First-principles data

| Compound | Case | Theory | Remark | Result |
|---|---|---|---|---|
| amorphous SiO2 with 4.1 OH per nm², carrying the product of O-H* + Ru(dmpd)2 → O-Ru(dmpd)* + Hdmpd | reaction Ru(dmpd)* + H2 → RuH* + Hdmpd, lateral cell area 1.45 nm², under 10 Pa of gas | transition-state theory on ωB97M-V//r²SCAN+rVV10 | not checked against measurements; a spin crossing wasn't calculated; one patch of a glass that a learned potential made; the precursor's own reaction is doubtful; the slab has a lower form | Arrhenius activation energy referenced to the adsorbed state at 250 °C 0.39 eV; log10 of the forward rate constant from the adsorbed state (s⁻¹) at 250 °C 9.4; log10 of the back-reaction rate constant in s⁻¹ at 250 °C 11.9; log10 of the forward turnover frequency in s⁻¹ at 250 °C, neglecting the reverse reaction 4.0 |
| clean TiN(100) surface | reaction Ru(EtCp)2 → C14H17Ru* + H* (by C-H scission, on the surface's metal atoms; Ru(EtCp)2 = bis(ethylcyclopentadienyl)ruthenium) at a full inhibitor layer of acetylacetone (enol) (bound by Hacac → C5H7O2* + ½ H2; 3.4 per nm²), less one molecule per cell,, lateral cell area 1.78 nm², under 10 Pa of gas | transition-state theory on r²SCAN+rVV10 | not checked against measurements; its electronic state is in doubt; with estimated vibrations | Arrhenius activation energy referenced to the adsorbed state at 250 °C 1.75 eV; log10 of the prefactor of the reaction from the adsorbed state in s⁻¹ at 250 °C 13.5; log10 of the forward rate constant from the adsorbed state (s⁻¹) at 250 °C -3.4; log10 of the reactive sticking coefficient at 250 °C -16.7 |
| clean Mo(110) | reaction SiPh(OMe)3 → C9H13O3Si* + H* (by C-H scission; SiPh(OMe)3 = trimethoxy(phenyl)silane), lateral cell area 1.12 nm², under 10 Pa of gas | transition-state theory on r²SCAN+rVV10 | this method missed its lab check on sticking probabilities; crowded by its periodic images; with estimated vibrations | Arrhenius activation energy referenced to the adsorbed state at 250 °C 0.77 eV; log10 of the prefactor of the reaction from the adsorbed state in s⁻¹ at 250 °C 12.2; log10 of the forward rate constant from the adsorbed state (s⁻¹) at 250 °C 4.7; log10 of the back-reaction rate constant in s⁻¹ at 250 °C -1.3; log10 of the reactive sticking coefficient at 250 °C 0.0 |
| a-Si₃N₄ with 4.3 NH₂/nm² and 4.3 NH/nm² | reaction N-H* + MoF6 → N-MoF5* + HF at a full inhibitor layer of acetic acid (bound by AcOH + NH2* → C2H3O2* + NH3; 4.3 per nm²), lateral cell area 1.16 nm², under 10 Pa of gas | transition-state theory on HSE06-D3(BJ)//r²SCAN+rVV10 | not checked against measurements; its edge-sharing tetrahedra may be unusually reactive; its electronic state is in doubt; one patch of a glass that a learned potential made; the slab has a lower form; with estimated vibrations | Arrhenius activation energy referenced to the adsorbed state at 400 °C 0.88 eV; log10 of the forward rate constant from the adsorbed state (s⁻¹) at 400 °C 4.6 |
| Cu₂O(100) surface bearing 5.6 bridging OH groups per nm², representing the native oxide of copper | reaction [C5H7O2]* + Ru(tmm)(CO)3 → [C5H7O2]Ru(tmm)(CO)2* + CO (Ru(tmm)(CO)3 = tricarbonyl(trimethylenemethane)ruthenium) at a full inhibitor layer of acetylacetone (enol) (bound by Hacac + OH* → C5H7O2* + H2O; 2.8 per nm²), lateral cell area 1.43 nm², under 10 Pa of gas | transition-state theory on rev-vdW-DF2//r²SCAN+rVV10 | not checked against measurements; an unconfirmed saddle; with estimated vibrations | Arrhenius activation energy referenced to the adsorbed state at 250 °C 2.13 eV; log10 of the forward rate constant from the adsorbed state (s⁻¹) at 250 °C -8.2; log10 of the back-reaction rate constant in s⁻¹ at 250 °C 5.1; log10 of the reactive sticking coefficient at 250 °C -23.4 |
| amorphous WO3 with 4.1 OH per nm² (a model of tungsten's native oxide) | reaction O-H* + HfCpCl3 → O-Hf(C5H5)Cl2* + HCl (HfCpCl3 = trichloro(cyclopentadienyl)hafnium), 1.46 nm² cell, gas at 10 Pa | transition-state theory on rev-vdW-DF2//r²SCAN+rVV10 | this method missed its lab check on sticking probabilities; a lower path may exist; one patch of a glass that a learned potential made | Arrhenius activation energy referenced to the adsorbed state at 250 °C 0.47 eV; log10 of the forward rate constant from the adsorbed state (s⁻¹) at 250 °C 6.9; log10 of the back-reaction rate constant in s⁻¹ at 250 °C 11.1; log10 of the reactive sticking coefficient at 250 °C -2.6 |
| clean Cu(111) | reaction RuCp2 → C10H9Ru* + H* (by C-H scission; RuCp2 = bis(cyclopentadienyl)ruthenium), lateral cell area 0.88 nm², under 10 Pa of gas | transition-state theory on r²SCAN+rVV10 | this method missed its lab check on sticking probabilities | Arrhenius activation energy referenced to the adsorbed state at 250 °C 0.89 eV; log10 of the prefactor of the reaction from the adsorbed state in s⁻¹ at 250 °C 12.3; log10 of the forward rate constant from the adsorbed state (s⁻¹) at 250 °C 3.7; log10 of the back-reaction rate constant in s⁻¹ at 250 °C 3.9; log10 of the reactive sticking coefficient at 250 °C -5.3 |
| bare Ru(0001) | reaction [C2H3O2]* + Ru(chd)(CO)3 → [C2H3O2]Ru(chd)(CO)2* + CO (Ru(chd)(CO)3 = tricarbonyl(1,3-cyclohexadiene)ruthenium) at a full inhibitor layer of acetic acid (bound by AcOH → C2H3O2* + ½ H2; 7.6 per nm²), 1.57 nm² cell, gas at 10 Pa | transition-state theory on r²SCAN+rVV10 | not checked against measurements; an unconfirmed saddle; with estimated vibrations | Arrhenius activation energy referenced to the adsorbed state at 250 °C 2.29 eV; log10 of the prefactor of the reaction from the adsorbed state in s⁻¹ at 250 °C 10.2; log10 of the forward rate constant from the adsorbed state (s⁻¹) at 250 °C -11.8; log10 of the back-reaction rate constant in s⁻¹ at 250 °C 6.9; log10 of the reactive sticking coefficient at 250 °C -26.5 |
| clean W(110) | reaction AlEt3 → AlEt2* + Et* (AlEt3 = triethylaluminium) at a full inhibitor layer of (dimethylamino)trimethylsilane (bound by SiMe3(NMe2) → SiC5H14N* + ½ H2; 2.0 per nm²), less one molecule per cell,, lateral cell area 1.48 nm², under 10 Pa of gas | transition-state theory on rev-vdW-DF2//r²SCAN+rVV10 | not checked against measurements; with estimated vibrations | Arrhenius activation energy referenced to the adsorbed state at 250 °C 0.28 eV; log10 of the forward rate constant from the adsorbed state (s⁻¹) at 250 °C 10.3; log10 of the back-reaction rate constant in s⁻¹ at 250 °C 10.2; log10 of the forward turnover frequency in s⁻¹ at 250 °C, neglecting the reverse reaction 4.3 |
| Si(100) (2×1) reconstructed surface with every dimer atom capped by one H | reaction Ru(C6H6)(chd) → Ru(C6H6)* + chd (Ru(C6H6)(chd) = (benzene)(1,3-cyclohexadiene)ruthenium), lateral cell area 1.18 nm², under 10 Pa of gas | transition-state theory on optB88-vdW//r²SCAN+rVV10 | r2SCAN+rVV10 missed its lab check on sticking probabilities; a lower path may exist; from a constrained structure, not a true saddle; the products lie above the transition state; with estimated vibrations | Arrhenius activation energy referenced to the adsorbed state at 250 °C 1.49 eV; log10 of the forward rate constant from the adsorbed state (s⁻¹) at 250 °C -1.7; log10 of the reactive sticking coefficient at 250 °C -12.8 |
| bare (001) face of TiSi₂ in the C54 structure (Strukturbericht notation) | reaction HfCp2Me2 → Hf(C5H5)Me2* + C5H5* (HfCp2Me2 = bis(cyclopentadienyl)dimethylhafnium), lateral cell area 1.57 nm², under 10 Pa of gas | transition-state theory on r²SCAN+rVV10 | this method missed its lab check on sticking probabilities; a lower, reacted state exists; other bonds change too; the saddle may be that of another motion; the slab has a lower form | Arrhenius activation energy referenced to the adsorbed state at 250 °C 0.31 eV; log10 of the prefactor of the reaction from the adsorbed state in s⁻¹ at 250 °C 10.8; log10 of the forward rate constant from the adsorbed state (s⁻¹) at 250 °C 7.8; log10 of the back-reaction rate constant in s⁻¹ at 250 °C -0.6; log10 of the forward turnover frequency in s⁻¹ at 250 °C, neglecting the reverse reaction 4.1 |
| clean Co(0001) | reaction Ru(tmm)(CO)3 → C7H5O3Ru* + H* (by C-H scission; Ru(tmm)(CO)3 = tricarbonyl(trimethylenemethane)ruthenium) at a full inhibitor layer of 3-hexyne (bound by hexyne → C6H9* + ½ H2; 3.4 per nm²), lateral cell area 1.47 nm², under 10 Pa of gas | transition-state theory on rev-vdW-DF2//r²SCAN+rVV10 | not checked against measurements; from a constrained structure, not a true saddle; the top may be a constrained point on the way into the layer; with estimated vibrations | Arrhenius activation energy referenced to the adsorbed state at 250 °C 2.40 eV; log10 of the forward rate constant from the adsorbed state (s⁻¹) at 250 °C -11.8; log10 of the back-reaction rate constant in s⁻¹ at 250 °C 7.9; log10 of the reactive sticking coefficient at 250 °C -26.5 |
| amorphous Al2O3 with 7.2 OH per nm² | reaction O-H* + Si(nPr)Cl3 → O-Si(nPr)Cl2* + HCl (Si(nPr)Cl3 = trichloro(propyl)silane), 1.11 nm² cell, gas at 10 Pa | transition-state theory on ωB97M-V//r²SCAN+rVV10 | r2SCAN+rVV10 missed its lab check on sticking probabilities; includes a surface proton's move; one patch of a glass that a learned potential made; other bonds change too; the slab has a lower form | Arrhenius activation energy referenced to the adsorbed state at 250 °C 0.20 eV; log10 of the forward rate constant from the adsorbed state (s⁻¹) at 250 °C 10.6 |
| a-InGaZnO₄ with a surface OH coverage of 6.9 per nm² | reaction HfCl4 → HfCl3* + Cl* at a full inhibitor layer of butanethiol (bound by BuSH + OH* → C4H9S* + H2O; 5.2 per nm²), less one molecule per cell,, lateral cell area 1.16 nm², under 10 Pa of gas | transition-state theory on HSE06-D3(BJ)//r²SCAN+rVV10 | not checked against measurements; from a constrained structure, not a true saddle; one patch of a glass that a learned potential made; the slab has a lower form; the top may be a constrained point on the way into the layer; with estimated vibrations | Arrhenius activation energy referenced to the adsorbed state at 250 °C 0.68 eV; log10 of the forward rate constant from the adsorbed state (s⁻¹) at 250 °C 8.1; log10 of the back-reaction rate constant in s⁻¹ at 250 °C -2.4; log10 of the reactive sticking coefficient at 250 °C -0.9 |
| hydroxylated monoclinic ZrO2(-111), with 4.5 bridging OH per nm² | reaction O-H* + Hf(OtBu)4 → O-Hf(OtBu)3* + tBuOH (Hf(OtBu)4 = tetrakis(tert-butoxo)hafnium), 1.33 nm² cell, gas at 10 Pa | transition-state theory on HSE06-D3(BJ)//r²SCAN+rVV10 | r2SCAN+rVV10 missed its lab check on sticking probabilities; includes a rearrangement of the surface | Arrhenius activation energy referenced to the adsorbed state at 250 °C 0.46 eV; log10 of the forward rate constant from the adsorbed state (s⁻¹) at 250 °C 9.1 |
| Si0.5Ge0.5(100), with OH on each dimer's Si and H on its Ge, on alternate sides of the row | reaction BuSH → SBu* + H* (by S-H scission, opening one of the surface's Si-Ge bonds; BuSH = butanethiol), lateral cell area 1.22 nm², under 10 Pa of gas | transition-state theory on ωB97M-V//r²SCAN+rVV10 | r2SCAN+rVV10 missed its lab check on sticking probabilities; one random arrangement of the alloy | Arrhenius activation energy referenced to the adsorbed state at 250 °C 1.31 eV; log10 of the forward rate constant from the adsorbed state (s⁻¹) at 250 °C -0.5; log10 of the back-reaction rate constant in s⁻¹ at 250 °C -2.6; log10 of the forward turnover frequency in s⁻¹ at 250 °C, neglecting the reverse reaction -8.0 |
| a-HfO₂ with a surface OH coverage of 6.7 per nm² | reaction OH* + EtOH → OEt* + H2O (EtOH = ethanol), lateral cell area 1.19 nm², under 10 Pa of gas | transition-state theory on optB88-vdW//r²SCAN+rVV10 | r2SCAN+rVV10 missed its lab check on sticking probabilities; one patch of a glass that a learned potential made | Arrhenius activation energy referenced to the adsorbed state at 250 °C 0.47 eV; log10 of the forward rate constant from the adsorbed state (s⁻¹) at 250 °C 8.4; log10 of the back-reaction rate constant in s⁻¹ at 250 °C 9.8; log10 of the reactive sticking coefficient at 250 °C -0.2 |